Formula  Symmetry  Theory  Result
Ca3Ag2Zn2Sb4  #164  r2SCAN+rVV10  B_0 52 GPa
Na2GePoO6  P-31c  r2SCAN + SOC  valence-band spin splitting 0.00 meV; spin-splitting coefficient α_VB 0.00 eV Å; spin-orbit-induced spin splitting in the conduction band 0.00 meV; coefficient α of the linear-in-k spin splitting in the conduction band 0.00 eV Å
MgGa2S4  #15  r2SCAN shifted to the HSE06 gap  photon energy hν at the 1 per micron onset of direct absorption 3.45 eV; calculated E_onset − E_g 0.24 eV; photon energy hν at the 10 per micron onset of direct absorption 4.19 eV; α_direct at λ = 589 nm 0.00 per μm; photovoltaic efficiency limit of a 0.5 μm film from direct optical transitions 1.7 %
C14H18CdO12S2  #2  r2SCAN+rVV10  second-order elastic constant C24 -0.1 GPa; second-order elastic constant C25 3.2 GPa; second-order elastic constant C26 -3.9 GPa; second-order elastic constant C34 -16.2 GPa; second-order elastic constant C35 14.6 GPa; second-order elastic constant C36 -6.2 GPa